DFT results

Sc5P4O (I4) by MACE-MPA-0 (machine-learned potential) → compression modulus 82 GPa